Fe4CoGa in P4/mmm; DFT-r2SCAN; magnetization M: 2.04 μB/atom
MnAlTe4 in P2/m, sheet, 1 layer; rev-vdW-DF2; magnetization M: 0.42 μB/atom
cubic CuMn₄S₈ in F4̄3m, (001) surface plane, 13.8 Å slab; DFT-HSE06 (remark: not the ground state); magnetization M: 1.00 μB/atom
Li2PbMnCl6 in R-3; HISS; magnetization M: 0.50 μB/atom
tetragonal Mn₅Nb₄Zr in P4/mmm, (110) surface plane, 6.5 Å slab; DFT-PBEsol; magnetization M: 0.53 μB/atom
vanadium dioxide, (110) slab, with a thickness of about 13 Å; DFT-HSE06; magnetization M: 0.33 μB/atom
CeSI in Pbca, (001) surface, 7.4 Å film; DFT-PBEsol; magnetization M: 0.33 μB/atom
monoclinic FeYF₆ in C2/m, (100) surface plane, 5.2 Å slab; DFT (LDA); magnetization M: 0.62 μB/atom
monoclinic Cu₄Ni₃ in C2/m, (100) surface plane, 5.4 Å slab; r2SCAN+rVV10; magnetization M: 0.29 μB/atom
CaNi2F6 in C2/m; DD-RSH-CAM; magnetization M: 0.44 μB/atom
trigonal ZnVSrF₆ in P312, (112̄0) surface plane, 8.1 Å slab; DFT-HSE06; magnetization M: 0.33 μB/atom
orthorhombic Ir₅Mn in Cmmm; PBEsol+SOC; magnetization M: 0.30 μB/atom